Calculated properties

AlPtZn2 (space group #194), neutral aluminum monovacancy (V_Al), 32-atom cell, from the pure elements by vdW-DF-cx (remark: doubtful: it includes the strain energy of another functional's geometry) -> E_form 2.19 eV
BiN2SbSr6 (space group #225), neutral strontium monovacancy (V_Sr), 30-atom cell, from the pure elements by MACE-MPA-0 (machine-learned potential) -> E_form 2.43 eV
CuGaHg2Te4 (space group #82), neutral tellurium monovacancy (V_Te), 32-atom cell, from the pure elements by DFT (r2SCAN) (remark: doubtful) -> E_form 1.78 eV
Cd3Pb3S4Se2 (space group #8), neutral sulfur-on-selenium antisite (S_Se) (next to 3 Cd and 1 Pb), 36-atom cell, from the pure elements by DFT (PBEsol) -> E_form -0.16 eV
AgInMg2S4 (space group #8), neutral magnesium monovacancy (V_Mg) (site 2 of 2), 32-atom cell, from the pure elements by SevenNet-l3i5 (machine-learned potential) -> E_form 4.28 eV
Na2MnSnBr6 (space group R3), neutral Na-on-Sn antisite, 40-atom cell, from the pure elements by DFT (r2SCAN) -> E_form -1.46 eV
CuNi (space group #194), neutral nickel monovacancy (V_Ni), 36-atom cell, Cu-rich by r2SCAN+rVV10 (remark: doubtful: it includes the strain energy of another functional's geometry) -> E_form 1.51 eV
AlGaLaY (space group #216), neutral yttrium monovacancy (V_Y), 32-atom cell, from the pure elements by hybrid DFT (HSE06) (remark: doubtful: it includes the strain energy of another functional's geometry) -> E_form 2.41 eV
AsSU (space group #129), neutral hydrogen interstitial (H_i), 24-atom cell, from the pure elements by DFT (PBEsol) -> E_form 0.74 eV
Al2NbTi (space group #123), neutral niobium monovacancy (V_Nb), 32-atom cell, from the pure elements by TPSS (remark: doubtful: it includes the strain energy of another functional's geometry) -> E_form 1.94 eV
Pt4S2Se3Te3 (space group Pm), neutral Pt vacancy (site 2 of 4), 24-atom cell, from the pure elements by DFT (PBEsol) -> E_form 1.97 eV
Ga2Pt3Sr (space group #191), neutral gallium monovacancy (V_Ga), 36-atom cell, from the pure elements by hybrid DFT (HSE06) (remark: doubtful: it includes the strain energy of another functional's geometry) -> E_form 2.26 eV
MgZrTiO5 (space group Cm), neutral Ti-on-Zr antisite (site 1 of 2), 48-atom cell, from the pure elements by hybrid DFT (HSE06) -> E_form 0.70 eV
Ca6PtRh (space group #163), neutral rhodium monovacancy (V_Rh), 32-atom cell, from the pure elements by hybrid DFT (HSE06) (remark: doubtful: it includes the strain energy of another functional's geometry) -> E_form 1.19 eV
Cd3Hg3Se2Te4 (space group #1), neutral hydrogen interstitial (H_i), 24-atom cell, from the pure elements by WC (remark: doubtful: it includes the strain energy of another functional's geometry) -> E_form 0.80 eV
MoSe10Ta3V (space group #160), neutral selenium monovacancy (v_Se) (site 2 of 10), 45-atom cell, from the pure elements by r2SCAN+rVV10 -> E_form 1.17 eV
AlAu2InPd2Ti2 (space group #115), neutral gold-on-titanium antisite (Au_Ti) (8-fold site), 32-atom cell, from the pure elements by rev-vdW-DF2 (remark: doubtful: it includes the strain energy of another functional's geometry) -> E_form 1.42 eV
RhAl3 (space group P42/mnm), neutral Rh vacancy, 32-atom cell, Rh-rich by DFT-LDA (remark: doubtful: it includes the strain energy of another functional's geometry) -> E_form 3.03 eV
As4HfNi3PdTiZr (space group #1), neutral arsenic monovacancy (V_As) (7-fold site), 33-atom cell, from the pure elements by DFT (PBEsol) -> E_form 3.80 eV
N6Sr (space group #70), neutral nitrogen monovacancy (V_N) (2-fold site), 56-atom cell, N-rich by DFT (PBEsol) -> E_form 0.92 eV
Al3PtTa2 (space group #166), neutral tantalum monovacancy (V_Ta), 24-atom cell, from the pure elements by rev-vdW-DF2 (remark: doubtful: it includes the strain energy of another functional's geometry) -> E_form 3.42 eV
Ni6CuGe (space group P-6m2), neutral Ni vacancy (site 2 of 2), 24-atom cell, from the pure elements by DFT (PBEsol) -> E_form 1.25 eV
V4Fe3Co (space group P4/mmm), neutral V-on-Co antisite, 32-atom cell, from the pure elements by DFT (PBEsol) -> E_form -0.35 eV
RuIr3Co3 (space group P63/m), neutral Co vacancy, 28-atom cell, from the pure elements by DFT (r2SCAN) (remark: doubtful) -> E_form 1.65 eV